First-principles data

We ran r²SCAN+rVV10 on one Hf atom on a defect-free, freestanding hexagonal SiO2 bilayer (at its deepest site) (remark: a lower state that displaces an atom of the sheet isn't counted) and found that its vertical distance from the sheet midplane is 2.61 Å, its Bader charge of Hf is 1.33 e, its Hirshfeld spin population of Hf, N↑ − N↓ is 1.59 Bohr magnetons, its total spin moment M_tot is 2 Bohr magnetons, its minimum Hf–O separation is 1.93 Å and its minimum Hf–Si separation is 2.65 Å.

We ran r²SCAN+rVV10 on a single Co atom on unsupported monolayer hexagonal BN with a six-atom ring hole passivated by 6 H, one per rim atom (at the transition state for passing through) and found that its vertical distance from the sheet midplane is 0.36 Å, its Bader charge of Co is 0.29 e, its Hirshfeld spin population of Co, N↑ − N↓ is 1.28 Bohr magnetons, its total spin moment M_tot is 1 Bohr magnetons, its minimum Co–H separation is 1.62 Å and its minimum Co–N separation is 2.07 Å.

We ran r²SCAN+rVV10 on one Bi atom on free-standing pristine monolayer 1T-PtS2 (where it lands) (remark: this method missed its lab check) and found that its vertical distance from the sheet midplane is 2.54 Å.

We ran r²SCAN+rVV10 on Rh single atom on pristine 1T-phase SnS2 monolayer, free-standing (at the transition state for passing through) and found that its vertical distance from the sheet midplane is 0.21 Å, its Bader charge of Rh is -0.21 e, its Hirshfeld spin population of Rh, N↑ − N↓ is 0.40 Bohr magnetons, its total spin moment M_tot is 1 Bohr magnetons, its minimum Rh–S separation is 2.12 Å and its minimum Rh–Sn separation is 2.42 Å.

When single-atom Sr on a free-standing graphene monolayer with a C divacancy (where it lands) is calculated with r²SCAN+rVV10 (remark: this method missed its lab check), the vertical distance from the sheet midplane is 1.93 Å.

When In adatom on a free-standing graphene sheet with a C monovacancy edged by 3 N dopants, one on each rim site (at the transition state for passing through) is calculated with r²SCAN+rVV10, the vertical distance from the sheet midplane is 0.33 Å, the Bader charge of In is 1.57 e, the Hirshfeld spin population of In, N↑ − N↓ is 0.05 Bohr magnetons, the total spin moment M_tot is 0 Bohr magnetons, the minimum In–N separation is 2.02 Å and the minimum In–C separation is 2.03 Å.

When a single Co atom on free-standing graphene with a V_C monovacancy, 6% biaxial tensile strain (at the transition state for passing through) is calculated with r²SCAN+rVV10, the vertical distance from the sheet midplane is 0.00 Å, the Bader charge of Co is 0.60 e, the minimum Co–C separation is 1.76 Å and the energy cost of deforming the sheet is 0.13 eV.

We ran r²SCAN+rVV10 on one Al atom on free-standing pristine monolayer 1H-WSe2, at 2% biaxial tension (at the transition state for passing through) (remark: the saddle is unconfirmed) and found that its vertical distance from the sheet midplane is 1.75 Å, its Bader charge of Al is 1.90 e, its Hirshfeld spin population of Al, N↑ − N↓ is 0.19 Bohr magnetons, its total spin moment M_tot is 1 Bohr magnetons, its minimum Al–Se separation is 2.23 Å and its minimum Al–W separation is 2.51 Å.

When one Sn atom on free-standing graphene with a single C vacancy whose 3 rim atoms are replaced by N (where it lands) is calculated with r²SCAN+rVV10 (remark: this method missed its lab check), the vertical distance from the sheet midplane is 1.62 Å.

When one Au atom on free-standing pristine monolayer 1T-TiS2 (where it lands) is calculated with r²SCAN+rVV10 (remark: this method missed its lab check), the vertical distance from the sheet midplane is 2.12 Å.

We ran r²SCAN+rVV10 on one He atom on free-standing graphene with a six-atom hole (one ring) whose 6 rim atoms each carry one H (in its physisorption well) and found that its distance d from the membrane midplane is 2.15 Å, its lateral distance from the defect center is 0.03 Å, its Bader charge on He is 0.00 e, its minimum He(guest)–H(sheet) distance is 2.80 Å, its maximum displacement magnitude u_max among sheet atoms is 0.01 Å and its net spin magnetic moment μ_s is 0.00 Bohr magnetons.

We ran r²SCAN+rVV10 on Ti adatom on free-standing graphene with a divacancy having 4 edge C atoms substituted by O (at the transition state for passing through) and found that its vertical distance from the sheet midplane is 0.00 Å, its Bader charge of Ti is 1.43 e, its Hirshfeld spin population of Ti, N↑ − N↓ is 1.87 Bohr magnetons, its total spin moment M_tot is 2.08 Bohr magnetons, its minimum Ti–O separation is 1.97 Å and its energy cost of deforming the sheet is 0.85 eV.